Q: What does LDA give for MgNSc3 in Pm-3m?
A: The calculated band gap is 0.00 eV.

Task: estimate the HSE06 result for Hg4OTe3 in P3m1.
Answer: calculated band gap 0.00 eV

Q: What does r2SCAN give for TiTaCo2Ge2 in P4mm (on the lattice of TiTaV2Ge2)?
A: The calculated band gap is 0.00 eV.

Q: What does mTASK give for CsInSe2 in C2/c?
A: The calculated band gap is 3.85 eV.
As measured, CsInSe2 (phase not stated) has a band gap of 2.81 eV.

Q: What does LAK give for TaMo8 in I4/mmm (at 3 GPa)?
A: The calculated band gap is 0.00 eV.

Task: estimate the r2SCAN result for LiNbOsGe in F-43m.
Answer: calculated band gap 0.49 eV

Task: estimate the r2SCAN result for LaScOTe2 in P4/nmm.
Answer: calculated band gap 0.00 eV

Task: estimate the r2SCAN result for B2GaSb3 in Imm2.
Answer: calculated band gap 0.28 eV